Computed values

We ran r2SCAN with HSE06 band edges on TiNi3 on GaN(0001) (remark: this method failed its lab check) and found that its Schottky barrier height for electrons is 1.03 eV and its Schottky barrier height for holes is 2.13 eV.
When the interface of In₀.₃₇₅Al₀.₆₂₅As₀.₆₈₇₅Sb₀.₃₁₂₅ with In₀.₅Al₀.₅As₀.₆₂₅Sb₀.₃₇₅ on GaSb(001) is calculated with HSE06 + spin-orbit coupling, the CBO (In₀.₅Al₀.₅As₀.₆₂₅Sb₀.₃₇₅ relative to In₀.₃₇₅Al₀.₆₂₅As₀.₆₈₇₅Sb₀.₃₁₂₅) is -0.105 eV, the VBO (In₀.₃₇₅Al₀.₆₂₅As₀.₆₈₇₅Sb₀.₃₁₂₅ relative to In₀.₅Al₀.₅As₀.₆₂₅Sb₀.₃₇₅) is -0.017 eV, the calculated energy gap of In₀.₃₇₅Al₀.₆₂₅As₀.₆₈₇₅Sb₀.₃₁₂₅ is 1.077 eV and the calculated energy gap of In₀.₅Al₀.₅As₀.₆₂₅Sb₀.₃₇₅ is 0.954 eV.
When the LaGa₂/Si(111) contact is calculated with r2SCAN, the interface energy is 0.53 J/m2.
We ran r2SCAN+rVV10 on Im-3m Na(111) on P63/mmc MoSe2(0001) (remark: this method failed a lab check: work of separation) and found that its work of separation is 0.56 J/m2.
We ran r2SCAN with hybrid band edges on the amorphous Zr₀.₈Ca₀.₂O₁.₈/GaN interface (remark: a learned potential made the glass) and found that its hole barrier height is 1.137 eV.
We ran r2SCAN+rVV10 with HSE06 band edges on Pm-3m HoRh(100) on Cmc21 SrBi2Ta2O9(100) (remark: this method failed a lab check: a barrier's change between two metals on one substrate; 4f levels left out) and found that its Schottky barrier height for electrons is 0.16 eV and its Schottky barrier height for holes is 3.57 eV.
When Sn-doped NiSi(212)/Si(001) interface (Sn on Si site) (1.69×10¹⁴ cm⁻²) is calculated with r2SCAN (remark: an idealized interface; this method failed its lab check), the electron SBH is 0.52 eV and the Schottky barrier height for holes is 0.26 eV.
When Cmcm BaPdS₂(010)/P4₂/mnm ZnF₂(101) is calculated with r2SCAN+rVV10 with HSE06 band edges, the VBO (BaPdS₂ relative to ZnF₂) is 3.89 eV and the CBO (BaPdS₂ relative to ZnF₂) is -1.06 eV.
We ran r2SCAN+rVV10 with HSE06 band edges on the Pt₃Sn(111)/ThO₂(110) (fluorite structure) interface and found that its Schottky barrier height for electrons is 3.92 eV.
When In0.125Ga0.875As/GaAs on GaAs(001) is calculated with HSE06 + spin-orbit coupling, the CBO (GaAs relative to In₀.₁₂₅Ga₀.₈₇₅As) is 0.151 eV, the VBO (In₀.₁₂₅Ga₀.₈₇₅As relative to GaAs) is 0.064 eV, the calculated energy gap of In₀.₁₂₅Ga₀.₈₇₅As is 1.089 eV and the calculated energy gap of GaAs is 1.304 eV.
We ran HSE06 + spin-orbit coupling on AlN/Al0.875Ga0.125N on AlN(10−10) (remark: this method failed a lab check: barrier for holes) and found that its VBO (AlN relative to Al₀.₈₇₅Ga₀.₁₂₅N) is -0.103 eV.
When the Ru(0001)/LiNbO₃(112̄0) (lithium niobate structure) interface is calculated with r2SCAN+rVV10, the interface spacing is 1.47 Å.
We ran r2SCAN with HSE06 band edges on the AuAl₂/SiGe(100) contact (remark: this method failed its lab check) and found that its Schottky barrier height for electrons is 0.82 eV and its Schottky barrier height for holes is 0.21 eV.
We ran r2SCAN+rVV10 on P-3m1 Ba3MgNb2O9(01-11) on Pm-3m PbTiO3(100) and found that its work of separation is 2.72 J/m2, its minimum interfacial distance is 1.85 Å and its interfacial dipole energy is -2.85 eV.
When the NiP/Ge(100) contact is calculated with r2SCAN, the interface energy is 1.12 J/m2.
When Pm3̄m PaIr₃(110) on P4̄m2 InGaAs₂(100) [zincblende (110)] is calculated with r2SCAN+rVV10, the minimum interfacial distance is 2.34 Å and the interfacial dipole energy is 0.32 eV.